First-principles data

r2SCAN predicts that orthorhombic antipolar Hf₀.₅Zr₀.₅O₂ (space group No. 61, Pbca) containing gallium on 6.25% of its cation sites and charge-balancing oxygen vacancies on 1.56% of its O sites (in-plane cell vectors of the polar phase's (001) plane scaled by -2% biaxial strain, own orientation of lowest energy, one special quasi-random Hf₁₅Zr₁₅Ga₂O₆₃ cell) (remark: not checked against measurements) has a calculated energy band gap (counting any defect levels) of 4.16 eV.
r2SCAN+rVV10 gives a surface Zn atom (bonded to H and 3 O; 1.4 Å below the adsorbate-free surface's top heavy atom) beside reacted SiH3(NiPr2) (split into C6H16NSi (on Ga and O) and H (on Zn)) on bare amorphous InGaZnO4 (coverage 0.86 per nm²) (remark: one small patch, and a learned potential made the glass; other products may be lower) a bond length d(Zn-H) of 1.55 Å, a minimum bond distance r_min(Zn–O) of 1.93 Å and a longest Zn-O bond distance of 2.21 Å.
r2SCAN predicts that an interstitial Ir atom in amorphous hydrogenated silicon carbonitride, a-SiCN:H, containing 39 at.% H (for q = +3, averaged over cells with only the lowest-energy site of each counted) (remark: this method missed its lab check; the glass is a bond-switching model) has a nearest-neighbour distance from Ir of 1.57 Å.
TASK on r2SCAN geometries predicts that the antiphase domain boundary on (110) in cubic BAs (No. 216) (with in-plane displacement from the ideal configuration, normal strain ε⊥ = −3%, including work against constant σ⊥, fault repeat distance 30 Å) (remark: not checked against measurements) has a calculated narrowing of the energy gap Eg of 0.338 eV, a ΔE_VBM (E_VBM minus that of the perfect crystal) of 0.013 eV and a conduction band minimum relative to that of the pristine bulk of -0.325 eV.
optB88-vdW//r2SCAN+rVV10 predicts that the reaction Ru(EtCp)(NC4H4) → C11H12NRu* + H* (by C-H scission; Ru(EtCp)(NC4H4) = (ethylcyclopentadienyl)(pyrrolyl)ruthenium) on clean W(110) (in-plane cell area 1.13 nm²) (remark: r2SCAN+rVV10 missed its lab check on barriers) has a transition-state energy referenced to the reactants at infinite separation of -3.55 eV.
transition-state theory on r2SCAN+rVV10 predicts that the reaction H* + H* → H2(g) (recombinative desorption) at two neighbouring top atoms (Ga-H and Ga-H) on H-covered GaN(0001), strained by +1.5% in its plane (H coverage of 3/4 monolayer, surface supercell of 1.08 nm²) (remark: this method missed its lab check on barriers) has a log10 of the rate constant in s⁻¹ at 700 °C of 2.0, a log10 of the rate constant in s⁻¹ at 900 °C of 4.2 and a log10 of the rate constant in s⁻¹ at 1100 °C of 5.8.
HSE06 predicts that Os on Zr's site in monoclinic ZrO2 (P21/c) (net spin 2 μB at charge 0 and 1 μB at charge -1) (remark: the host also self-traps holes; from an extrapolated curve; such barriers missed their lab check, and real ones can be far lower) has a classical hole-capture energy barrier from the crossing of the configuration-coordinate curves, initial charge -1 of 2.39 eV.
LDA on PBEsol geometries predicts that randomly placed C vacancies in TaC (Fm-3m) (5.8 per 100 lattice sites, or 12% of the C sites) has a density of states at the Fermi level of 0.31 states/(eV atom).
PBEsol ΔSCF on r2SCAN+rVV10 geometries gives an F atom (bonded to S, and to Hf of the surface) of intact adsorbed SF6 on hydroxylated monoclinic HfO₂(1̄11) surface (2.3 terminal OH/nm², 2.3 bridging OH/nm²) (adsorbed at a surface density of 0.76 × 10¹⁴ per cm²) (remark: not checked against measurements; less sure, as electrons probably drifted into a level that the hole pulls down) a F 1s core-electron binding energy shift (ΔCEBE) relative to F bound to S in an isolated SF₆ molecule of -1.15 eV.
HSE06 gives O-deficient orthorhombic Pca2_1 HfO₂ with uncompensated vacancies on 1.56% of the O sites (zero external stress, Hf₃₂O₆₃ periodic cell, one domain, index 1 for the long axis and 3 for the polar axis, pointing along P relative to fluorite) (remark: not checked against measurements) an elastic stiffness C11 of 382 GPa, an elastic stiffness C22 of 417 GPa, an elastic stiffness C33 of 403 GPa, an elastic stiffness C23 of 131 GPa, an elastic stiffness C13 of 108 GPa and an elastic stiffness C12 of 146 GPa.
RPBE ΔSCF on r2SCAN+rVV10 geometries predicts that a C atom (in C5H9N2, which has no bond to the surface; bonded to H, C and N; one of 2 alike) of reacted 1,3-dimethylimidazol-2-ylidene (turned into C5H9N2 (with H from the slab, with no bond to the surface)) on (111)-oriented TiN with O on every N site of the next growth layer and H attached to one of every three such O atoms (adsorbed at a surface density of 1.08 × 10¹⁴ per cm²) (remark: not checked against measurements; an idealized termination; other products may be lower; the hole is probably overscreened in this small cell; a charge-transfer final state, so the main line may lie higher) has a core-level C 1s binding-energy shift (relative to C bonded to H, C and N in gaseous IMe, after adding the adsorbate-free surface's work function) of -0.98 eV.
scalar-relativistic PBE0 predicts that an isolated Ru⁰–Ru⁰ atom pair (different orbitals for different spins, lowest state found) (remark: unlike r2SCAN's) has a number of spin-up minus spin-down electrons with the atoms 0.7 Å apart of 4.